Computed values

Compound & System & Theory & Remark & Result \\
\hline
In-Ga-Zn oxide (amorphous, 2:1:2 metal atomic ratio) & O atom (bonded to 2 In and 1 Ga; to 3 In and 1 Ga without the defect; 2.14 Å from the defect) at an O vacancy (charge +2; the missing O was bonded to 1 Ga and 3 Zn; nearest metals Ga at 2.1 Å, Zn at 2.2 Å, Zn at 2.3 Å, Zn at 2.7 Å and Zn at 3.2 Å) & r²SCAN & such values missed their lab check; a learned potential made the glass; includes a lasting rearrangement of the glass; the sign means little, as η is near 1 & C_Q(¹⁷O) -4.50 MHz; quadrupolar asymmetry parameter η$_Q$ 0.97 \\
first transition state in the aqueous cleavage of the Si-N bond of Si(OH)2-NH in the ring Si(OH)2NH(SiH2NH)3 (a cluster model of silicon nitride) by OH⁻ & 3 further explicit waters, etchant at 1 mol/L, associative path; at this point: Si-O forms and H transfer & B3LYP-D4/C-PCM & - & distance between the central Si and the leaving N 1.725 Å; imaginary frequency magnitude 156 cm-1; r(Si–O, forming) 2.474 Å; angle of the bond being formed to the leaving-group bond 79 ° \\